First-principles data

At the r²SCAN level, Ta3O7F in Cmmm, #65 shows a V/N of 12 A^3/atom.